Calculations on an O atom (neighbours Zn at 1.90 Å (which has 3 O), Ga at 1.94 Å (4 O), Zn at 1.98 Å (4 O), In at 2.48 Å (6 O)) in low-density a-InGaZnO4 (ρ = 4.75 g/cm³) (defect-free, quenched sample 2) with LAK ΔSCF on r²SCAN geometries (remark: not checked against measurements; a learned potential made the glass) yield an O 1s binding energy relative to the average for oxygen in the defect-free film of 0.48 eV.